Simulation summary

magnesium zinc oxide (MgZnO2) in Cm, under biaxial strain of +1.6% in the (001) plane / PET-OMat-S (machine-learned potential) / E(ε) − E(0) 3.544 meV/atom / average in-plane normal stress (+ tensile, − compressive) 2.841 GPa
moncheite (PtTe2), under biaxial strain of -1% in the (0001) plane / PET-OMat-S (machine-learned potential) / E(ε) − E(0) 2.266 meV/atom / average in-plane normal stress (+ tensile, − compressive) -1.381 GPa
In5Ga3Te4Se4 in P3m1, under biaxial strain of -1% in the (0001) plane / r2SCAN+D3(BJ) / E(ε) − E(0) 1.655 meV/atom / average in-plane normal stress (+ tensile, − compressive) -0.836 GPa
Ga4P2AsSb in P3m1, under biaxial strain of +1.5% in the (0001) plane / SevenNet-l3i5 (machine-learned potential) / E(ε) − E(0) 3.905 meV/atom / average in-plane normal stress (+ tensile, − compressive) 1.717 GPa
PdSn3 in Cmce, +3% biaxial strain in the (100) plane, other dimensions held / r2SCAN (remark: doubtful) / E(ε) − E(0) 22.13 meV/atom
strontium ruthenium oxide (SrRu2O6) in P-31m, under biaxial strain of +1.5% in the (11-20) plane, other dimensions fixed / r2SCAN / E(ε) − E(0) 3.593 meV/atom / average in-plane normal stress (+ tensile, − compressive) 3.118 GPa
tetragonal SrTiO3, under biaxial strain of -1% in the (001) plane / LDA / E(ε) − E(0) 2.665 meV/atom / average in-plane normal stress (+ tensile, − compressive) -3.710 GPa
CdHgSSe in Ima2, +1% biaxial strain in the (001) plane / PET-OMAD-S (machine-learned potential) / E(ε) − E(0) 0.612 meV/atom / average in-plane normal stress (+ tensile, − compressive) 0.372 GPa
Hg4SSeTe2 in I-4, +1.6% biaxial strain in the (100) plane / Stillinger-Weber (force field) / E(ε) − E(0) 2.738 meV/atom / average in-plane normal stress (+ tensile, − compressive) 0.891 GPa
Ta2Ir5Co in Amm2, -0.5% biaxial strain in the (001) plane / PET-OMat-S (machine-learned potential) / E(ε) − E(0) 1.353 meV/atom / average in-plane normal stress (+ tensile, − compressive) -2.946 GPa
W2Ru5 intermetallic in R-3m, under biaxial strain of +2.4% in the (0001) plane, other dimensions fixed / PET-OMat-S (machine-learned potential) / E(ε) − E(0) 31.90 meV/atom / average in-plane normal stress (+ tensile, − compressive) 13.74 GPa
sodium neptunium oxide (Na5NpO6) in C2/m, under biaxial strain of +2.25% in the (100) plane / PBEsol+D3(BJ)+SOC / E(ε) − E(0) 4.951 meV/atom / average in-plane normal stress (+ tensile, − compressive) 2.783 GPa
Si2GeSn in Pmm2, under biaxial strain of +4.5% in the (001) plane, other dimensions fixed / GFN1-xTB (tight binding) / E(ε) − E(0) 45.51 meV/atom / average in-plane normal stress (+ tensile, − compressive) 5.839 GPa
Pb4SnS2Se3 in R-3m, under biaxial strain of -2% in the (0001) plane / CHGNet 0.3.0 (machine-learned potential) / E(ε) − E(0) 1.356 meV/atom / average in-plane normal stress (+ tensile, − compressive) -0.377 GPa
hafnium oxide (HfO2) in Pca21, +1.12% shear, axes [010] and [001] / SevenNet-l3i5+D3(BJ) (machine-learned potential) / E(ε) − E(0) 0.360 meV/atom / stress in shear 0.931 GPa
Cu3Au-type PdCu3, uniaxial strain ε = -1% along [001] / EAM (force field) / E(ε) − E(0) 0.133 meV/atom / axial stress under uniaxial loading (tensile positive) -0.329 GPa